Calculated properties

Q: What does r²SCAN+rVV10 give for the etch step (*O)3SiF + H2O(g) → (*O)2SiF(OH) + *OH (H2O breaking the Si-O back bond) on hydroxylated α-cristobalite SiO2(101) surface with a single-silanol density of 4.9 OH/nm² (surface area of 1.63 nm² per cell) (remark: this method missed its lab check on barriers; a higher saddle may lie on the way)?
A: The activation energy from the adsorbed state is 1.70 eV, the transition state energy with respect to the separated reactants is 1.00 eV and the transition-state energy relative to the final state, ETS − EFS is 0.59 eV.

Q: What does rev-vdW-DF2//r²SCAN+rVV10 give for the reaction PH2* → PH* + H* (decomposition of an adsorbed fragment; the group's H moves to a surface Si atom that is three or more bonds from its site, and its P atom bonds to a surface Si atom that is bonded to its site) at neighbouring atoms of two dimers in one row (Si-PH2 and Si-H) on Si(001)-(2×1), bare except at the reaction site (A = 2.36 nm² per surface cell) (remark: r2SCAN+rVV10 missed its lab check on barriers; a state with two lone dangling bonds may have a lower, spin-polarized form; the reference surface isn't in its lowest form)?
A: The activation energy is 0.60 eV and the reverse barrier height Eb,rev is 1.75 eV.